compound; space group; system; method; remark; harmonic average of the effective mass of holes over crystal directions [m_0]
C3H6N8; No. 2; 2 GPa; DFT-LDA; doubtful; 3.046
Cs2LiYI6; No. 225; -1% strain applied along the [110] axis; r2SCAN meta-GGA; doubtful; 0.921
Pb5MgSe6; C2/m; -; EV93; doubtful; 0.360
Sb2WO6; C2/m; -; DFT (PBEsol); -; 2.564